Formula, Space group, Case, Functional, Remark, Theoretical lowest direct bandgap [eV], observed
CuCs2BrCl6(100), "I4/mmm, #139", 3.7 Å film, DFT (LDA), doubtful: the gap is so narrow that the bands may be crossed or inverted, 0.017, -
TlCsF2(010), "C2/m, #12", 8.3 Å film, HSE12s, -, 4.950, -
HgFr2F2Cl2(100), "I4/mmm, #139", 5.0 Å film, DFT (r2SCAN), -, 3.925, -
CaCuAs, I41md, "(110) surface, 4.3 Å film", r2SCAN+D3(BJ)-ATM+SOC, -, 0.293, -
MoWZrS6, "Cm, #8", -, rMS-RPBEl, -, 0.541, -
In2Sb4Te9, "Cm, #8", "isolated sheet, 2 layers", sX-LDA, -, 0.607, -
SnZr4Se10, "C2/m, #12", "isolated sheet, 1 layer", HSE06+D3, -, 1.374, -
InBiO3(001), "Pnma, #62", 8.4 Å film, hybrid DFT (HSE06), -, 3.609, -
TlF3, "Pnma, #62", -, HSEsol, -, 3.244, -
Sn2ZrS5Se, "Cm, #8", "isolated sheet, 2 layers", rVV10, -, 0.556, -
In4CdP4Se, "R3m, #160", -, HSE12, -, 1.499, -
2H-Si, -, -, HSE12s, -, 1.680, "Si (phase not stated): smallest direct gap = 3.4 eV (4.2 K, at Γ point)"
FeSbTe, P21/c, -, HSE12, -, 1.227, -
BeZn3Se4, I-42m, "(100) surface, 8.3 Å film", DFT (r2SCAN), -, 1.375, -
Sn3S4Se2, "R3, #146", -, GW (G₀W₀@r2SCAN), -, 2.322, -
Ce2N2Se, "P-3m1, #164", -, HSE12s, -, 2.087, -
Ca2PbBr6, C2/m, "sheet, 1 layer", HISS+SOC, -, 4.230, -
KAs(001), "P212121, #19", 17.3 Å film, hybrid DFT (HSE06), -, 1.321, -
SrGaN, P4/nmm, "(100) surface, 5.7 Å film", HSEsol, -, 1.343, -
Ga3In2N3As2(010), "Cm, #8", 7.2 Å film, DFT-PBEsol, -, 0.867, -
Zn2SrCs2Se4, "C2/m, #12", -, DFT (r2SCAN), -, 2.323, -
SnSr2(001), "Pnma, #62", 10.0 Å film, hybrid DFT (HSE06), -, 0.476, -
Bi2BaF12, "P-1, #2", "isolated sheet, 1 layer", HISS, -, 6.193, -
Sn4PbSe5(100), "C2/m, #12", 12.2 Å film, hybrid DFT (HSE06), "doubtful: the cells may differ in a second way, such as a distortion that only some of them made, so their differences needn't come from the stated change", 1.289, -